r2SCAN+rVV10 run on bare Ru(0001), reaction [C2H2N3]H* + Ru(EtCp)2 → [C2H2N3]Ru(EtCp)* + EtCpH (Ru(EtCp)2 = bis(ethylcyclopentadienyl)ruthenium) at a full inhibitor layer of 1,2,4-triazole (bound by triazole → C2H3N3*; 3.8 per nm²), 1.57 nm² cell (remark: not checked against measurements) finished: apparent activation energy relative to the separated reactants = 1.88 eV, activation barrier from the adsorbed state = 2.77 eV, final-state energy with products adsorbed, relative to reactants at infinite separation = 1.71 eV, reaction energy including product desorption, relative to the separated reactants = 3.10 eV
optB88-vdW//r2SCAN+rVV10 run on bare W(110), reaction HfI4 → HfI4* (between the inhibitors) at a full inhibitor layer of (dimethylamino)trimethylsilane (bound by SiMe3(NMe2) → SiC5H14N* + ½ H2; 2.0 per nm²), 1.48 nm² cell (remark: not checked against measurements; the inhibitors move aside, over an unknown barrier; the top may be a constrained point on the way into the layer) finished: apparent activation energy relative to the separated reactants = -0.49 eV, activation barrier from the adsorbed state = 0.14 eV
rev-vdW-DF2//r2SCAN+rVV10 run on amorphous HfO₂ film surface with an areal OH density of 6.7/nm², reaction O-H* + MoCl5 → O-MoCl4* + HCl at a full inhibitor layer of (dimethylamino)trimethylsilane (bound by SiMe3(NMe2) + H* → SiC3H9* + C2H7N; 2.5 per nm²), 1.19 nm² supercell (remark: not checked against measurements; from a constrained structure, not a true saddle; one patch of a glass that a learned potential made) finished: apparent activation energy relative to the separated reactants = 0.11 eV, activation barrier from the adsorbed state = 0.71 eV, inhibitor-induced shift in transition-state energy (inhibited minus uninhibited surface, each at its best site) = 1.74 eV
r2SCAN on r2SCAN+rVV10 geometries run on fluorinated silica glass (SiOF) at 7 at.% F (simulated as Si₃₆F₈O₆₈), reaction Si-F + HCl → Si-Cl + HF of one molecule with one Si-F bond, r(Si–F) = 1.58 Å, one bond selected for low E_product, attacked Si CN = 1 (F) + 3 (O), leaving F CN = 1 (Si) (remark: barely checked against measurements; the glass is a bond-switching model; probably about 0.2 eV too low, to judge by coupled cluster on molecules) finished: saddle-point energy (isolated molecule + pristine glass taken as zero) = 1.73 eV, energy barrier relative to the most stable pre-reaction complex at the bond = 1.91 eV